Simulation summary

When the reaction CO* → C* + O* on Al/Ni-terminated NiAl(110) precovered with 8.5 CO per nm² (slab area 0.94 × 10⁻¹⁴ cm² per cell) is calculated with r2SCAN+rVV10//rev-vdW-DF2 (remark: the same calculation in rev-vdW-DF2 missed its lab check on clean surfaces' barriers; the barrier may be too high, as the path starts above the reactants' lowest state; the saddle has no imaginary mode on a rigid slab; the surface itself rearranges; the saddle is mainly another motion than the bond's breaking), the activation barrier from the adsorbed reactant is 1.97 eV, the energy of the transition state relative to the gas-phase reactant is 1.54 eV and the energy of the transition state less that on the clean surface, both relative to the gas is 1.43 eV. We ran PBEsol + Boltzmann transport with a constant mean free path on LaPdSn2 (space group Cmcm) (r2SCAN cell and atomic positions, with b > c > a) (remark: not checked against measurements) and found that its transverse orbital magnetoresistance Δρ/ρ (averaged over three axes, with field times mean free path at 100 T nm) is 2.7 %, its transverse orbital magnetoresistance Δρ/ρ (averaged over three axes, with field times mean free path at 1000 T nm) is 63 %, its longitudinal orbital magnetoresistance Δρ/ρ (averaged over three axes, with field times mean free path at 100 T nm) is 1.2 % and its longitudinal orbital magnetoresistance Δρ/ρ (averaged over three axes, with field times mean free path at 1000 T nm) is 22 %. We ran ωB97M-V/SMD//B3LYP-D4 with 12 explicit outer waters and a learned potential's vibrations on the aqueous conversion of [Pb(SO4)(H2O)3] (pyramidal, with the ion at the apex, singlet, ligand bound by 1 sulfuryl O) to [Pb(SO4)(H2O)5] (pentagonal pyramidal, singlet, ligand bound by 1 sulfuryl O) (balanced by liquid water; ligand, in any protonation state: sulfate) (remark: not checked against measurements; unsure by about 10 kJ/mol) and found that its standard Gibbs energy change at 25 °C is 3.0 kJ/mol. When a two-atom system of uncharged C and Tl in free space (most stable electronic state found, E = 0 for the dissociated atoms) is calculated with scalar-relativistic MP2 (remark: not checked against measurements), the interaction energy (0.6 Å apart) is 446.9 eV and the interaction energy (0.7 Å apart) is 258.0 eV. When the gas-phase dissociation MoO2(NEt2) → MoO2 + NEt2 is calculated with B2GP-PLYP-D3(BJ)//ωB97X-D3(BJ) (remark: not checked against measurements), the bond dissociation energy at 0 K is 4.04 eV. When the reaction Si-H + HF → Si-F + H2 of one molecule with one Si-H bond in silicon-rich hydrogenated amorphous silicon nitride (SiN:H) with 13% H (modelled as Si52N56H16) (at one 1.49 Å bond picked for a low transition state, with the attacked Si bonded to 1 H, 2 N and 1 Si, and the leaving H to 1 Si) is calculated with PBE0-D3(BJ) on r2SCAN+rVV10 geometries (remark: not checked against measurements; the glass is a bond-switching model), the energy of the molecule beside the bond before it reacts (relative to the free gas and the empty glass) is -0.56 eV. When the gas-phase reaction CrO2(OEt)2 → CrO2(OEt) + OEt is calculated with a collision-limit estimate on PBE0-D3(BJ) (remark: not checked against measurements), the log10 of an upper bound on the high-pressure rate constant in s⁻¹ (200 °C) is -9.6, the log10 of an upper bound on the high-pressure rate constant in s⁻¹ (300 °C) is -4.3 and the log10 of an upper bound on the high-pressure rate constant in s⁻¹ (400 °C) is -0.6. When Ga migration by the interstitial mechanism in rutile GeO2 (space group P42/mnm) (path: the lowest for long-range travel along one line, charge +3) is calculated with PBEsol (remark: a rival form or path lies close; not checked against measurements), the migration volume (positive if pressure raises the barrier) is -0.2 Å³, the slope of the migration barrier with tensile biaxial strain in the (001) plane is -71 meV/% and the slope of the migration barrier with tensile strain under uniaxial stress along [100] is -18 meV/%. When La-W co-doped m-ZrO2 (P21/c), 6.25 cat% La and 3.12 cat% W (fully relaxed, single Zr29La2WO64 SQS) is calculated with r²SCAN, the mean static permittivity (at fixed strain) is 22.2, the lowest principal static permittivity (at fixed strain) is 17.6, the middle principal static permittivity (at fixed strain) is 23.0 and the highest principal static permittivity (at fixed strain) is 25.8. When the H-transfer step from adsorbed BHF to the W(110) surface, BHF* → BF* + H* is calculated with rev-vdW-DF2, the B-H distance in the transition state (breaking bond) is 1.57 Å, the magnitude of the transition state's imaginary frequency (rigid slab) is 201 cm-1, the net Bader charge on the adsorbate in the transition state is -0.72 e and the zero-point correction to the forward barrier is -0.07 eV. We ran r²SCAN on F on O's site in amorphous InGaZnO4 of low density (5.24 g/cm³) (charge +1, as a fluoride ion, with F bonded to Ga at 1.86 Å, Ga at 1.95 Å) (remark: a learned potential made the glass) and found that its highest harmonic wavenumber of the defect's atoms, with the host held is 502 cm-1 and its Bader charge of that F is -0.78 e. When a substitutional nitrogen impurity (N_O) in an amorphous oxide of In and Ga in the atomic ratio 3:1 (avg. of 3 sites, 1 In + 2 Ga around the substituted O position) is calculated with HSE06 (remark: a learned potential made the glass; not checked against measurements, and a related check on crystals missed; a single hole may be bound too weakly), the effective correlation energy U is -0.57 eV. We ran CCSD(T)//ωB97X-D3(BJ) on the gas-phase dissociative ionization e⁻ + TeEt2 → TeEt + C2H5⁺ + 2 e⁻ (remark: not checked against measurements) and found that its thermochemical threshold energy at 0 K is 10.24 eV. We ran transition-state theory on rev-vdW-DF2//r2SCAN+rVV10 on (cyclopentadienyl)tris(dimethylamido)hafnium adsorbed on amorphous WO3 with 4.1 OH per nm² (a model of tungsten's native oxide) (1.46 nm² cell) (remark: not checked against measurements; one patch of a glass that a learned potential made) and found that its Arrhenius activation energy of molecular desorption (250 °C) is 1.30 eV, its log10 of the rate constant of molecular desorption in s⁻¹ (150 °C) is 6.0, its log10 of the rate constant of molecular desorption in s⁻¹ (250 °C) is 9.0, its log10 of the rate constant of molecular desorption in s⁻¹ (350 °C) is 11.0 and its log10 of the rate constant of molecular desorption in s⁻¹ (450 °C) is 12.4. When H_i in a-In-Ga-Zn-O (In:Ga:Zn = 2:1:2) (charge state -1, H forms a hydroxyl on an O with two Ga neighbours (2.02, 2.02 Å) and one Zn (2.29 Å), nearest other O 2.15 Å from H) is calculated with r²SCAN (remark: a learned potential made the glass; this method's wavenumbers just missed their lab check), the harmonic O-H stretch wavenumber is 3631 cm-1, the O-H bond length is 0.971 Å and the Bader charge of H is 0.59 e. We ran rev-vdW-DF2 on single Se vacancy in a freestanding 1T-PtSe2 monolayer and found that its most stable charge with Fermi level in mid gap is 0.00 e. When an atomic H adsorbate on Si-terminated t-MoSi2(112) with 7.3 preadsorbed Si/nm² (slab area 1.24 × 10⁻¹⁴ cm² per cell) is calculated with rev-vdW-DF2 (remark: the surface itself rearranges; the layer rearranges into a lower form than its reference; the search may have missed a lower arrangement of the layer), the net Bader charge on the adsorbate is -0.63 e, the work function change on adsorption is -0.07 eV and the highest harmonic wavenumber of the adsorbate is 2028 cm-1. When the etch step (*O)2(*SiH)SiF + HF(g) → (*O)2SiF2 + *SiH2 (HF breaking the Si-Si dimer bond; O inserted in two of its back bonds) on Si(100)-(2×1), with one H on each dimer atom (1.18 nm² cell) is calculated with ωB97M-V//r2SCAN+rVV10 (remark: not checked against measurements), the adsorption energy before reaction (negative if bound) is -0.27 eV and the reaction energy (from the separated reactants to the product) is -2.02 eV. We ran transition-state theory on optB88-vdW//r2SCAN+rVV10 (no better than guessing on published processes) on the initial uptake of MoO2Cl2 after the inhibitor butanal (100 Pa; a layer with a one-molecule gap in each cell wherever it stays) on bare Mo(110) versus amorphous TiO2 with 4.1 OH per nm² (precursor at 10 Pa) (remark: r2SCAN+rVV10 missed its lab check on sticking probabilities; first steps on ideal surfaces, not a film's selectivity; one patch of a glass that a learned potential made; this approach missed its lab check on selectivity; uptake on Mo(110) is rough; uptake on TiO2 is rough) and found that its log10 of the uptake rate on Mo(110) over that on TiO2 (250 °C) is 0.0, its log10 of the uptake rate on Mo(110) over that on TiO2 (400 °C) is 0.0 and its log10 of the uptake rate on Mo(110) over that on TiO2 (550 °C) is -0.1. We ran r2SCAN+rVV10 on a surface O atom (bonded to 3 Mo, and to Ga of the adsorbate; 0.2 Å above the adsorbate-free surface's top heavy atom; one of 2 alike) beside reacted GaEt3 (split into C4H10Ga (on O) and C2H5 (on Mo)) on Mo(110), with half a layer of O in threefold hollows (2×1) (coverage 0.89 per nm²) (remark: other products may be lower) and found that its shortest bond length O-Mo is 2.08 Å, its longest bond length O-Mo is 2.21 Å and its bond length O-Ga (to the adsorbate) is 2.03 Å. When the reaction O-[C6H15Si]* + HfCl4 → O-HfCl3* + [C6H15Si]Cl at a full inhibitor layer of butyl(dimethylamino)dimethylsilane (bound by SiMe2(nBu)(NMe2) + H* → SiC6H15* + C2H7N; 2.1 per nm²), less one molecule per cell, on a-SiO2 (4.1 OH/nm²) (1.45 nm² slab cell, gas phase at 10 Pa) is calculated with transition-state theory on r2SCAN+rVV10 (remark: not checked against measurements; one patch of a glass that a learned potential made; the slab has a lower form; with estimated vibrations), the log10 of the net rate per site in s⁻¹, ignoring competing reactions (150 °C) is -8.2, the log10 of the net rate per site in s⁻¹, ignoring competing reactions (250 °C) is -6.8 and the log10 of the net rate per site in s⁻¹, ignoring competing reactions (350 °C) is -5.8. We ran r2SCAN+rVV10//rev-vdW-DF2 on SiCl3N(CH3)2/RhSi(011) (MnP-type, Si-terminated, axes b < a < c) (remark: the same calculation in rev-vdW-DF2 missed its lab check) and found that its adsorption energy (negative if bound) is -1.19 eV and its formation energy (against CH4(g), NH3(g), SiH4(g), HCl(g) and H2(g)) is -2.19 eV. When gaseous NiHBr (name: bromohydridonickel) is calculated with ωB97X-D3(BJ), the zero-point energy is 0.158 eV. When Ag at the Σ7 (21-30)[0001] STGB of Ru (hcp) (replacing Ru, 3.28 solute atoms per nm²) is calculated with r2SCAN + Landauer transport (remark: this method missed its lab check on pure metals' clean boundaries; may not be converged), the specific resistance added to the clean boundary's is 0.232 fΩ m², the specific resistance is 0.808 fΩ m², the mean electron reflection probability is 54.2 % and the Landauer conductance per area is 0.6708 ×10¹⁵ S/m².